Relaxed structures from a DFT study of an O vacancy holding one H in amorphous In-Sn oxide (In:Sn = 9:1)

They can include metastable forms and reference structures, such as a clean host or a free molecule. Learned potentials proposed many of the starting structures, and made any amorphous part.

A periodic cell (HIn54O92Sn6, charge +1), relaxed in r2SCAN:
153
Lattice="12.6427 0 0 0 12.6427 0 0 0 12.6427" pbc="T T T"
O 1.822 0.061 0.052
O 12.398 5.221 0.085
In 1.468 6.756 0.077
O 3.4 7.662 0.148
O 5.434 4.175 0.539
H 1.408 9.569 0.48
O 10.728 1.469 0.63
O 9.849 4.055 0.629
Sn 4.017 9.481 0.625
In 6.748 11.374 0.815
In 2.216 2.127 0.884
In 8.677 1.999 1.03
Sn 10.524 5.924 1.059
O 8.634 8.783 1.1
In 10.533 9.553 1.06
O 8.503 12.45 1.134
O 5.851 6.865 1.244
O 11.463 7.724 1.242
O 1.998 9.899 1.184
O 4.324 1.342 1.254
O 4.555 11.328 1.305
O 0.129 2.925 1.729
In 7.162 5.125 1.663
In 1.152 11.818 1.866
O 1.396 6.687 2.135
O 2.81 3.74 2.197
O 7.289 3.059 2.326
In 4.923 3.153 2.275
O 8.873 6.238 2.361
In 0.864 4.697 2.573
O 12.01 12.319 2.693
O 1.97 1.083 2.783
O 4.161 8.927 2.81
O 7.139 10.602 2.825
In 3.928 0.063 2.871
In 11.586 1.676 2.895
O 11.491 5.532 2.906
O 10.05 10.284 2.913
O 9.517 1.445 2.992
In 5.05 7.024 3.184
In 12.243 7.532 3.277
In 8.527 8.784 3.264
In 8.759 12.012 3.306
O 5.675 5.01 3.379
O 0.169 9.544 3.362
O 2.38 11.22 3.513
In 2.221 9.095 3.661
O 7.096 0.606 3.92
O 4.477 1.93 3.943
O 6.657 8.053 3.997
Sn 8.075 2.342 4.139
In 5.646 10.053 4.148
In 9.72 5.821 4.311
In 11.71 11.035 4.314
In 2.538 2.601 4.374
O 9.432 3.801 4.352
O 10.403 7.806 4.464
O 1.294 4.267 4.582
O 1.26 7.399 4.702
O 4.634 11.851 4.723
O 11.873 2.158 4.929
O 9.943 11.74 5.085
O 4.329 6.856 5.3
O 8.389 9.47 5.344
In 2.484 5.754 5.432
In 5.639 0.988 5.468
In 5.929 4.904 5.498
O 6.739 2.942 5.559
In 2.54 11.618 5.628
O 3.843 4.168 5.747
O 7.877 5.953 5.692
O 9.047 1.654 5.839
O 2.702 9.442 5.777
O 2.262 1.184 5.93
O 0.373 11.709 5.932
Sn 10.414 3.11 6.022
O 10.806 5.173 6.16
In 7.227 7.973 6.166
O 5.641 9.533 6.179
In 10.084 9.055 6.399
In 0.224 1.219 6.559
In 1.085 8.352 6.642
O 6.933 12.57 6.836
In 9.102 12.473 6.877
O 12.021 9.36 6.981
O 1.314 6.264 7.18
In 4.208 8.183 7.176
O 4.869 1.818 7.262
O 11.873 2.988 7.545
In 9.057 5.586 7.537
O 3.564 11.648 7.523
O 11.084 0.468 7.556
In 12.36 5.029 7.649
In 5.685 11.107 7.6
O 9.137 3.522 7.7
O 6.199 4.519 7.704
O 9.015 7.741 7.661
In 7.216 2.457 7.785
In 4.205 3.846 7.79
O 6.121 7.423 7.812
O 9.834 10.71 7.877
In 12.104 11.303 7.962
In 3.111 0.967 8.16
O 1.003 0.49 8.418
O 3.931 6.032 8.411
O 2.306 8.504 8.421
O 2.666 2.938 8.714
O 8.69 1.062 8.765
O 10.908 6.08 8.838
O 4.664 9.608 8.769
In 10.615 1.937 9.11
Sn 5.997 6.015 9.22
In 2.153 6.576 9.379
In 2.838 10.493 9.399
O 6.885 11.062 9.39
O 0.824 4.858 9.511
O 8.075 5.697 9.518
O 6.192 1.996 9.61
In 8.957 10.367 9.716
O 0.652 10.726 9.683
In 9.48 7.422 9.825
O 2.999 12.57 10.114
O 10.713 9.145 10.203
In 7.344 0.415 10.308
O 11.52 0.595 10.532
O 5.204 4.659 10.462
In 5.815 9.47 10.474
In 0.955 0.436 10.609
In 2.333 3.619 10.616
O 10.704 3.57 10.568
O 7.966 8.707 10.603
In 11.876 5.598 10.661
O 5.645 7.327 10.793
O 0.637 7.354 10.805
Sn 12.514 9.391 11.064
O 8.835 11.811 11.141
In 8.824 4.433 11.258
O 2.696 5.521 11.436
O 3.837 10.3 11.365
In 5.685 2.872 11.467
O 3.638 2.309 11.64
O 0.927 2.444 11.649
O 10.124 6.345 11.627
O 7.841 2.562 11.803
O 6.039 0.024 11.908
In 3.96 0.01 12.041
In 4.69 5.971 12.199
In 10.451 12.432 12.179
O 7.61 5.701 12.347
In 11.724 3.091 12.467
In 7.346 7.762 12.499
O 6.055 9.505 12.638
O 11.689 10.805 12.575

A periodic cell (HIn54O92Sn6, charge +1), relaxed in HSE06:
153
Lattice="12.6427 0 0 0 12.6427 0 0 0 12.6427" pbc="T T T"
In 1.483 6.748 0.048
O 1.838 0.08 0.059
O 12.395 5.206 0.079
O 3.403 7.668 0.154
H 1.399 9.608 0.476
O 10.696 1.471 0.611
O 9.867 4.055 0.625
O 5.444 4.185 0.553
Sn 3.997 9.489 0.614
In 6.714 11.379 0.826
In 2.243 2.127 0.874
In 8.663 2.004 1.035
Sn 10.53 5.909 1.067
O 8.611 8.767 1.145
In 10.5 9.537 1.055
O 8.445 12.471 1.138
O 1.993 9.929 1.175
O 4.359 1.34 1.262
O 5.844 6.861 1.256
O 11.419 7.718 1.264
O 4.54 11.325 1.302
O 0.111 2.91 1.745
In 7.16 5.129 1.667
In 1.186 11.85 1.88
O 2.813 3.736 2.148
O 1.366 6.666 2.092
O 7.301 3.07 2.348
In 4.922 3.164 2.274
O 8.885 6.186 2.362
In 0.868 4.687 2.545
O 12.056 12.344 2.718
O 2.013 1.093 2.773
O 4.147 8.93 2.818
O 7.122 10.62 2.843
In 3.953 0.076 2.872
In 11.576 1.683 2.922
O 11.504 5.532 2.906
O 10.039 10.306 2.897
O 9.519 1.449 2.986
In 5.06 7.04 3.197
In 12.248 7.53 3.263
In 8.529 8.815 3.294
In 8.745 12.025 3.294
O 5.672 5.028 3.394
O 0.166 9.537 3.394
O 2.388 11.237 3.521
In 2.218 9.12 3.681
O 7.109 0.621 3.938
O 4.487 1.95 3.95
O 6.653 8.074 4.004
Sn 8.09 2.342 4.147
In 5.629 10.057 4.149
In 9.731 5.814 4.303
In 11.698 11.04 4.301
In 2.542 2.581 4.362
O 9.43 3.802 4.374
O 1.35 4.262 4.537
O 10.396 7.793 4.452
O 1.271 7.399 4.681
O 4.639 11.865 4.712
O 11.869 2.167 4.951
O 9.931 11.735 5.069
O 4.278 6.907 5.289
In 2.486 5.756 5.42
O 8.397 9.438 5.369
In 5.653 0.989 5.476
In 5.956 4.874 5.497
O 6.762 2.927 5.576
In 2.528 11.636 5.63
O 7.865 5.955 5.7
O 9.074 1.646 5.833
O 3.873 4.206 5.756
O 2.666 9.473 5.778
O 2.237 1.187 5.917
O 0.359 11.713 5.937
Sn 10.406 3.116 6.035
O 10.799 5.169 6.172
In 7.21 7.962 6.167
O 5.634 9.539 6.175
In 10.077 9.015 6.421
In 0.207 1.21 6.574
In 1.083 8.331 6.623
O 6.934 12.544 6.833
O 12.017 9.336 6.931
In 9.108 12.47 6.869
O 1.288 6.241 7.152
In 4.201 8.203 7.161
O 4.862 1.815 7.256
In 9.05 5.588 7.545
O 3.566 11.661 7.519
O 11.093 0.436 7.582
O 11.841 2.982 7.557
In 5.682 11.101 7.598
O 9.115 3.537 7.677
O 6.197 4.513 7.716
In 12.34 5.021 7.666
O 9.006 7.725 7.678
In 7.223 2.48 7.808
In 4.208 3.849 7.777
O 6.086 7.404 7.791
O 9.827 10.696 7.871
In 12.088 11.262 7.931
In 3.114 0.973 8.159
O 1.024 0.552 8.425
O 3.928 5.984 8.448
O 2.33 8.465 8.376
O 8.69 1.076 8.751
O 2.725 2.934 8.756
O 4.655 9.621 8.769
O 10.902 6.063 8.852
In 10.617 1.919 9.121
Sn 5.992 6.016 9.221
In 2.144 6.553 9.355
In 2.83 10.493 9.392
O 6.89 11.032 9.38
O 0.825 4.839 9.503
O 8.067 5.703 9.523
O 6.219 1.992 9.622
O 0.653 10.689 9.602
In 8.971 10.347 9.72
In 9.478 7.408 9.848
O 2.988 12.56 10.118
O 10.721 9.124 10.178
In 7.325 0.378 10.272
O 11.553 0.625 10.549
O 5.258 4.681 10.5
In 5.806 9.467 10.477
In 0.973 0.48 10.593
In 2.351 3.624 10.632
O 10.692 3.554 10.575
O 7.979 8.708 10.629
In 11.886 5.586 10.664
O 0.659 7.309 10.782
O 5.647 7.336 10.783
Sn 12.524 9.389 11.053
O 8.859 11.845 11.084
In 8.831 4.447 11.282
O 2.721 5.507 11.447
O 3.831 10.285 11.354
In 5.7 2.887 11.469
O 3.663 2.306 11.644
O 10.142 6.332 11.628
O 0.946 2.46 11.665
O 7.824 2.61 11.839
O 6.028 12.615 11.874
In 3.962 0.019 12.032
In 4.703 5.981 12.203
In 10.45 12.45 12.153
O 7.638 5.731 12.373
In 11.723 3.081 12.474
In 7.335 7.775 12.523
O 6.038 9.509 12.64
O 11.591 10.796 12.556

A periodic cell (HIn54O92Sn6, charge +1), relaxed in r2SCAN:
153
Lattice="12.6427 0 0 0 12.6427 0 0 0 12.6427" pbc="T T T"
O 6.131 9.524 0.029
O 3.588 7.694 0.061
O 11.779 10.823 0.071
O 1.708 0.054 0.154
O 12.426 5.2 0.179
In 1.567 7.104 0.201
O 5.43 4.114 0.49
O 10.782 1.414 0.58
O 9.865 4.014 0.627
Sn 4.057 9.55 0.599
In 6.729 11.448 0.835
In 8.758 1.994 1.031
In 10.621 9.454 1.033
O 2.045 9.607 1.006
In 1.951 2.056 1.146
Sn 10.576 5.883 1.111
O 8.715 8.693 1.087
O 8.52 12.476 1.132
O 5.916 6.802 1.239
O 4.006 1.33 1.33
O 11.522 7.647 1.293
In 0.777 11.238 1.449
O 4.547 11.383 1.372
In 7.151 5.019 1.595
O 0.057 2.976 1.816
O 2.737 3.897 1.9
In 4.744 3.176 2.224
O 1.558 6.837 2.208
O 7.327 3.005 2.309
O 8.859 6.061 2.267
In 0.909 4.815 2.546
O 12.155 12.296 2.701
O 4.222 8.911 2.79
O 7.144 10.641 2.811
O 0.064 9.569 2.872
O 10.053 10.318 2.853
In 3.577 0.028 2.952
O 9.611 1.454 3.017
In 11.725 1.605 3.023
O 11.553 5.591 2.992
In 2.108 8.931 3.141
O 1.84 1.314 3.186
In 5.104 7.013 3.155
In 8.505 8.877 3.226
In 8.832 12.033 3.29
O 5.614 4.962 3.359
In 12.056 7.653 3.486
O 2.256 11.044 3.61
O 4.449 1.986 3.946
O 7.164 0.592 3.971
O 6.689 8.072 3.967
Sn 8.11 2.344 4.131
In 5.607 10.099 4.082
In 9.602 5.769 4.259
O 10.058 7.752 4.279
In 11.813 10.974 4.276
O 9.488 3.773 4.395
O 1.398 4.419 4.56
In 2.594 2.696 4.658
O 1.31 7.585 4.666
O 4.55 11.875 4.733
O 11.932 2.226 5.01
O 10.038 11.789 5.069
O 4.41 6.827 5.276
In 5.626 1 5.428
O 8.333 9.617 5.38
O 6.737 2.961 5.54
In 5.866 4.901 5.497
In 2.477 5.924 5.489
O 11.881 9.18 5.499
O 7.858 5.936 5.698
In 2.563 11.446 5.722
O 9.021 1.739 5.91
O 3.763 4.236 5.918
O 0.413 11.712 5.994
O 2.307 1.194 6.138
Sn 10.47 3.15 6.088
In 7.277 7.996 6.08
O 5.634 9.557 6.111
O 10.834 5.231 6.201
In 10.056 9.18 6.372
O 2.71 9.377 6.419
In 0.286 1.277 6.602
In 0.86 8.536 6.609
In 9.094 12.499 6.804
O 6.938 12.601 6.827
In 4.32 8.142 7.129
O 4.865 1.829 7.253
O 1.293 6.534 7.251
O 11.065 0.648 7.476
In 9.094 5.645 7.516
O 11.98 3.079 7.602
In 5.76 11.072 7.576
O 3.67 11.687 7.62
In 7.305 2.446 7.709
O 6.192 4.561 7.691
In 12.415 5.141 7.71
O 9.13 7.798 7.653
O 9.211 3.565 7.769
O 6.262 7.454 7.777
In 4.27 3.797 7.925
O 9.9 10.779 7.871
In 12.041 11.514 7.918
In 3.13 0.977 8.216
O 12.413 9.498 8.192
O 3.948 6.305 8.382
O 0.953 0.275 8.528
O 8.736 1.032 8.765
O 2.646 2.944 8.8
O 4.733 9.513 8.762
O 11.004 6.166 8.934
In 10.613 1.981 9.132
Sn 6.053 6.064 9.188
O 1.993 8.765 9.449
O 6.922 11.07 9.384
O 6.283 2.033 9.53
O 8.119 5.718 9.481
In 2.262 6.665 9.542
In 3.074 10.567 9.476
O 0.907 5.001 9.566
In 9.003 10.366 9.712
In 9.511 7.413 9.871
Sn 0.053 9.185 10.174
O 2.931 12.579 10.191
In 7.387 0.443 10.323
O 5.108 4.659 10.323
O 10.699 9.137 10.413
O 11.524 0.477 10.461
In 5.903 9.463 10.494
O 10.772 3.567 10.585
O 8.002 8.711 10.598
In 0.949 0.55 10.736
In 2.424 3.67 10.744
H 0.642 10.753 10.677
In 11.927 5.6 10.772
O 5.714 7.316 10.784
O 0.438 7.452 11.101
O 8.851 11.787 11.152
In 8.872 4.427 11.256
In 5.763 2.894 11.38
O 4.044 10.45 11.376
O 3.775 2.261 11.501
O 2.689 5.637 11.466
O 0.96 2.488 11.71
O 10.106 6.29 11.669
O 7.903 2.546 11.764
O 6.056 0.162 11.953
In 3.953 0.13 12.125
O 7.511 5.632 12.238
In 4.741 5.961 12.183
In 10.486 12.358 12.188
In 11.725 3.103 12.532
In 7.385 7.722 12.521

A periodic cell (HIn54O92Sn6, charge +1), relaxed in HSE06:
153
Lattice="12.6427 0 0 0 12.6427 0 0 0 12.6427" pbc="T T T"
O 6.123 9.523 0.041
O 3.571 7.69 0.094
O 11.724 10.834 0.107
O 1.684 0.058 0.158
O 12.415 5.168 0.154
In 1.581 7.02 0.172
O 5.429 4.124 0.493
O 10.745 1.415 0.576
O 9.874 4.001 0.603
Sn 4.05 9.554 0.599
In 6.707 11.447 0.846
In 8.737 2.004 1.033
O 2.067 9.665 1.046
Sn 10.569 5.854 1.095
O 8.694 8.703 1.126
In 10.597 9.446 1.059
O 8.467 12.501 1.139
In 1.928 2.023 1.166
O 5.914 6.801 1.246
O 3.99 1.322 1.324
O 11.471 7.631 1.263
In 0.742 11.242 1.433
O 4.554 11.38 1.378
In 7.14 5.017 1.594
O 0.043 2.933 1.813
O 2.708 3.896 1.8
In 4.693 3.193 2.2
O 1.474 6.823 2.174
O 7.354 3.028 2.325
O 8.866 6.018 2.256
In 0.905 4.776 2.523
O 12.2 12.312 2.742
O 4.22 8.902 2.802
O 10.038 10.356 2.848
O 7.135 10.659 2.837
O 0.051 9.568 2.868
In 3.582 0.027 2.958
O 9.597 1.47 3.021
In 11.689 1.602 3.035
O 11.557 5.552 2.952
In 2.107 8.967 3.138
O 1.89 1.327 3.204
In 5.127 7.024 3.166
In 8.524 8.903 3.261
In 8.805 12.058 3.284
O 5.595 4.971 3.365
In 12.103 7.604 3.387
O 2.288 11.036 3.655
O 4.474 2.017 3.938
O 7.171 0.626 3.989
O 6.696 8.093 3.969
Sn 8.111 2.366 4.144
In 5.59 10.104 4.08
In 9.612 5.784 4.242
O 10.123 7.743 4.211
In 11.773 10.961 4.269
O 9.468 3.798 4.426
O 1.472 4.417 4.506
O 1.315 7.596 4.629
In 2.628 2.686 4.69
O 4.558 11.892 4.73
O 11.905 2.24 5.011
O 10.015 11.821 5.05
O 4.407 6.824 5.278
In 5.64 0.999 5.431
O 8.378 9.562 5.392
In 5.858 4.901 5.497
In 2.486 5.925 5.48
O 11.864 9.231 5.548
O 6.742 2.966 5.573
O 7.861 5.952 5.695
In 2.563 11.423 5.735
O 9.025 1.76 5.932
O 3.77 4.236 5.942
O 0.418 11.725 5.979
Sn 10.465 3.178 6.094
In 7.263 7.993 6.072
O 5.636 9.571 6.108
O 2.265 1.222 6.159
O 10.837 5.24 6.207
In 10.065 9.161 6.429
O 2.699 9.357 6.437
In 0.253 1.269 6.581
In 0.851 8.516 6.571
In 9.108 12.505 6.802
O 6.953 12.574 6.82
In 4.324 8.157 7.138
O 4.818 1.751 7.241
O 1.27 6.517 7.202
O 11.078 0.621 7.493
In 9.09 5.665 7.513
O 11.963 3.079 7.598
In 5.754 11.081 7.579
O 3.648 11.667 7.627
In 7.378 2.47 7.703
O 6.163 4.575 7.691
In 12.403 5.143 7.718
O 9.135 7.793 7.681
O 9.215 3.603 7.757
O 6.265 7.46 7.766
In 4.312 3.698 7.903
O 9.909 10.779 7.879
In 12.069 11.486 7.879
In 3.074 0.947 8.213
O 12.466 9.494 8.198
O 3.952 6.381 8.401
O 0.938 0.266 8.538
O 8.757 1.051 8.761
O 2.69 2.93 8.829
O 4.753 9.534 8.768
O 10.998 6.157 8.94
In 10.639 1.966 9.137
Sn 6.033 6.081 9.177
O 6.935 11.064 9.378
O 6.33 2.065 9.497
O 8.1 5.727 9.474
In 2.268 6.66 9.54
O 2.004 8.754 9.503
In 3.084 10.544 9.495
O 0.914 5.016 9.553
In 9.013 10.36 9.718
In 9.497 7.399 9.887
Sn 0.054 9.154 10.171
O 2.914 12.551 10.205
In 7.374 0.432 10.287
O 5.128 4.691 10.339
O 10.703 9.113 10.371
O 11.545 0.53 10.502
In 5.916 9.468 10.503
O 10.764 3.556 10.58
O 8.014 8.722 10.624
In 0.957 0.555 10.742
H 0.595 10.707 10.734
In 2.453 3.658 10.759
In 11.924 5.583 10.761
O 5.72 7.329 10.781
O 0.431 7.43 11.107
O 8.875 11.82 11.11
In 8.871 4.436 11.262
In 5.785 2.927 11.353
O 4.053 10.431 11.382
O 3.829 2.253 11.469
O 2.709 5.627 11.454
O 0.98 2.489 11.706
O 10.109 6.27 11.657
O 7.88 2.584 11.78
O 6.056 0.116 11.916
In 3.966 0.15 12.116
In 4.759 5.981 12.18
In 10.482 12.375 12.173
O 7.53 5.654 12.256
In 11.722 3.077 12.518
In 7.384 7.734 12.549

A periodic cell (HIn54O92Sn6, charge -1), relaxed in r2SCAN:
153
Lattice="12.6427 0 0 0 12.6427 0 0 0 12.6427" pbc="T T T"
O 6.038 9.518 0.019
O 1.727 0.023 0.2
O 12.364 5.164 0.227
O 11.802 10.791 0.168
O 3.555 7.589 0.28
In 1.461 7.456 0.35
O 5.465 4.099 0.517
O 10.723 1.428 0.572
Sn 3.945 9.519 0.588
O 9.799 4.017 0.66
In 10.467 9.393 0.816
In 6.693 11.398 0.844
O 1.921 9.55 0.879
In 1.938 2.039 1.104
In 8.744 1.989 1.054
Sn 10.524 5.873 1.121
O 8.608 8.627 1.065
O 11.521 7.671 1.222
O 8.478 12.459 1.151
O 4.041 1.353 1.304
O 5.893 6.78 1.262
O 4.47 11.365 1.29
In 7.167 5.046 1.644
In 0.826 11.192 1.584
O 0.018 2.928 1.808
O 2.733 3.905 1.776
In 4.715 3.203 2.219
O 7.362 3.027 2.349
O 1.417 6.81 2.292
In 0.891 4.77 2.428
O 8.861 6.145 2.372
O 12.087 12.269 2.713
O 10.052 10.216 2.764
O 7.132 10.595 2.802
In 3.612 0.08 2.896
O 4.12 8.963 2.868
O 9.657 1.416 3.027
O 11.506 5.547 2.958
In 11.797 1.59 3.13
In 5.005 7.039 3.147
O 0.214 9.546 3.12
O 1.821 1.355 3.154
In 8.522 8.78 3.223
In 12.204 7.567 3.339
In 8.839 11.974 3.259
O 5.573 4.995 3.365
O 2.239 11.215 3.465
In 2.2 9.093 3.8
O 7.168 0.559 3.941
O 4.443 2.001 3.928
O 6.628 8.055 3.951
Sn 8.164 2.282 4.133
In 5.607 10.094 4.098
In 9.708 5.775 4.323
In 11.757 10.949 4.299
O 9.477 3.769 4.427
O 10.29 7.764 4.389
O 1.39 4.391 4.451
In 2.57 2.693 4.644
O 4.557 11.903 4.668
O 1.13 7.511 4.86
O 9.966 11.711 5.049
O 11.943 2.23 5.117
O 4.218 6.974 5.269
O 8.346 9.469 5.324
In 5.633 1.004 5.401
O 6.785 2.914 5.503
In 5.94 4.837 5.452
In 2.4 5.87 5.478
O 7.841 5.964 5.652
In 2.549 11.673 5.695
O 3.809 4.26 5.799
O 9.096 1.627 5.893
O 2.587 9.508 5.929
O 0.435 11.893 5.882
O 11.936 9.551 5.97
O 2.321 1.262 6.142
Sn 10.404 3.127 6.136
In 7.149 7.982 6.09
O 5.606 9.596 6.132
O 10.777 5.198 6.277
In 10.031 8.958 6.357
O 6.97 0.002 6.835
In 0.268 1.255 6.75
In 0.909 8.417 6.88
In 9.155 12.424 6.867
O 4.931 1.914 7.231
In 4.177 8.222 7.171
O 1.244 6.271 7.266
In 8.947 5.582 7.545
O 3.715 11.819 7.525
O 11.168 0.315 7.633
In 5.75 11.152 7.599
In 7.221 2.356 7.735
O 11.79 2.984 7.703
O 9.034 3.537 7.693
O 6.256 4.583 7.658
O 9.044 7.701 7.687
In 12.07 11.058 7.652
In 4.27 3.932 7.832
In 12.3 5.043 7.83
O 6.135 7.491 7.801
O 9.795 10.594 7.863
In 3.18 1.077 8.278
H 1.316 10.976 8.339
O 3.982 6.076 8.397
O 2.387 8.43 8.526
O 12.23 9.075 8.491
O 1.074 0.887 8.662
O 4.702 9.663 8.714
O 8.779 0.99 8.793
O 2.759 3.076 8.806
O 10.925 6.097 9.035
In 10.703 1.776 9.231
Sn 6.012 6.063 9.208
In 2.867 10.522 9.337
O 6.917 11.091 9.419
O 8.073 5.724 9.539
In 2.232 6.556 9.483
O 6.256 1.928 9.569
O 0.816 4.922 9.644
In 8.962 10.336 9.753
In 9.492 7.411 9.899
O 2.973 12.516 10.202
In 7.428 0.423 10.385
O 5.252 4.648 10.418
In 5.791 9.485 10.471
Sn 12.585 9.464 10.504
O 11.587 0.405 10.601
O 10.704 3.468 10.604
O 7.896 8.674 10.555
In 1.004 0.545 10.743
In 2.405 3.654 10.75
O 5.613 7.325 10.803
O 10.554 9.131 10.77
In 11.982 5.742 10.862
O 0.614 7.523 11.047
O 8.884 11.763 11.201
In 8.863 4.396 11.253
O 3.864 10.208 11.285
In 5.755 2.857 11.399
O 2.729 5.612 11.379
O 3.763 2.229 11.49
O 10.108 6.288 11.708
O 0.962 2.482 11.757
O 7.876 2.498 11.781
O 6.03 0.07 11.953
In 3.93 0.104 12.113
In 4.673 5.908 12.209
O 7.572 5.632 12.303
In 10.515 12.322 12.274
In 11.685 3.091 12.515
In 7.261 7.706 12.464

A periodic cell (HIn54O92Sn6, charge -1), relaxed in HSE06:
153
Lattice="12.6427 0 0 0 12.6427 0 0 0 12.6427" pbc="T T T"
O 6.031 9.524 0.012
O 1.71 0.031 0.212
O 12.345 5.137 0.224
O 11.757 10.788 0.213
In 1.499 7.498 0.35
O 3.577 7.601 0.304
O 10.681 1.417 0.512
O 5.465 4.113 0.538
Sn 3.946 9.536 0.556
O 9.809 4.01 0.652
In 10.463 9.407 0.921
O 1.933 9.575 0.872
In 6.675 11.393 0.854
In 8.736 1.976 1.049
In 1.897 2.02 1.118
Sn 10.516 5.856 1.122
O 8.594 8.658 1.101
O 11.47 7.661 1.247
O 8.433 12.46 1.171
O 4.019 1.358 1.321
O 5.902 6.784 1.27
O 4.455 11.371 1.264
In 7.161 5.041 1.642
In 0.821 11.199 1.592
O 2.689 3.896 1.709
O 12.632 2.897 1.809
In 4.649 3.233 2.203
O 1.379 6.794 2.249
O 7.418 3.048 2.361
In 0.871 4.758 2.392
O 8.864 6.112 2.368
O 10.028 10.228 2.82
O 7.106 10.606 2.825
O 12.118 12.275 2.758
In 3.6 0.092 2.902
O 4.106 8.968 2.884
O 9.673 1.41 3.021
O 11.507 5.539 2.951
In 5.003 7.052 3.147
O 0.207 9.547 3.117
O 1.837 1.37 3.166
In 11.794 1.588 3.169
In 12.208 7.556 3.328
In 8.495 8.796 3.25
In 8.82 11.989 3.266
O 5.539 5.008 3.369
O 2.238 11.23 3.474
In 2.196 9.122 3.815
O 7.185 0.583 3.949
O 4.445 2.035 3.922
O 6.611 8.062 3.957
Sn 8.195 2.289 4.131
In 5.576 10.097 4.097
In 9.714 5.765 4.309
In 11.738 10.939 4.308
O 9.5 3.768 4.446
O 1.437 4.395 4.395
O 10.287 7.743 4.378
In 2.575 2.692 4.657
O 4.556 11.928 4.654
O 1.136 7.528 4.837
O 11.953 2.228 5.148
O 9.954 11.714 5.053
O 4.162 7.013 5.261
O 8.342 9.429 5.337
In 5.646 1.017 5.386
In 5.944 4.796 5.436
O 6.81 2.904 5.498
In 2.384 5.875 5.46
O 7.816 5.954 5.637
In 2.552 11.69 5.712
O 3.81 4.277 5.797
O 9.129 1.623 5.878
O 2.569 9.54 5.926
O 0.439 11.87 5.928
O 11.91 9.532 5.963
O 2.307 1.268 6.144
In 7.127 7.964 6.079
O 5.605 9.605 6.121
Sn 10.408 3.127 6.156
O 10.756 5.188 6.308
In 10.019 8.925 6.357
O 6.97 0.001 6.825
In 0.265 1.242 6.776
In 0.923 8.411 6.863
In 9.152 12.433 6.865
In 4.175 8.24 7.146
O 4.939 1.924 7.215
O 1.208 6.249 7.223
In 8.901 5.564 7.52
O 3.751 11.85 7.512
In 12.023 11.042 7.628
In 5.762 11.154 7.587
O 11.17 0.302 7.651
In 7.209 2.357 7.747
O 11.776 2.98 7.723
O 9.009 3.531 7.675
O 6.251 4.571 7.652
O 9.047 7.667 7.679
In 4.261 3.929 7.811
O 6.108 7.47 7.777
O 9.777 10.584 7.849
In 12.278 5.045 7.861
In 3.199 1.078 8.28
O 3.996 6.016 8.415
H 1.395 10.959 8.416
O 2.423 8.368 8.477
O 12.31 9.129 8.468
O 1.111 0.873 8.655
O 4.711 9.673 8.693
O 8.773 0.986 8.784
O 2.812 3.059 8.853
O 10.962 6.12 9.074
In 10.684 1.766 9.24
Sn 6.008 6.053 9.198
In 2.9 10.53 9.339
O 6.92 11.071 9.41
O 8.069 5.719 9.523
In 2.257 6.533 9.462
O 6.271 1.916 9.578
O 0.827 4.944 9.654
In 8.957 10.318 9.745
In 9.477 7.382 9.896
O 3.003 12.528 10.238
In 7.411 0.392 10.368
O 5.311 4.668 10.453
In 5.793 9.458 10.454
Sn 12.566 9.474 10.502
O 11.627 0.41 10.581
O 10.669 3.431 10.605
O 7.898 8.666 10.569
In 1.033 0.556 10.732
O 10.548 9.112 10.662
In 2.423 3.661 10.778
O 5.62 7.322 10.783
In 12.012 5.791 10.887
O 0.629 7.547 11.075
O 3.859 10.125 11.242
O 8.907 11.778 11.161
In 8.872 4.402 11.276
In 5.78 2.879 11.396
O 2.769 5.62 11.357
O 3.802 2.262 11.511
O 10.119 6.282 11.713
O 0.969 2.483 11.752
O 7.859 2.531 11.804
O 6.031 0.04 11.943
In 3.946 0.17 12.129
In 4.698 5.926 12.202
In 10.543 12.319 12.215
O 7.595 5.657 12.319
In 11.671 3.078 12.499
In 7.273 7.721 12.486
